Simulation summary

Li/Ta co-substituted GaN in the layered hexagonal phase, kept flat, with cation-site fractions of 12.5% and 12.5%, respectively, zero external stress, random alloy modelled by one Ga36Li6Ta6N48 SQS
functional: r2SCAN+rVV10
mean Bader net atomic charge on gallium: 1.69 e
mean Bader net atomic charge on tantalum: 2.54 e
mean Bader net atomic charge on lithium: 0.88 e
mean Bader net atomic charge on nitrogen: -1.69 e

Sr-Si codoped zincblende GaN with 16.7% and 16.7% of the cations replaced, respectively, zero external stress, random alloy modelled by one Ga32Sr8Si8N48 SQS
functional: r2SCAN+rVV10
mean Bader net atomic charge on gallium: 1.61 e
mean Bader net atomic charge on silicon: 3.11 e
mean Bader net atomic charge on strontium: 1.44 e
mean Bader net atomic charge on nitrogen: -1.83 e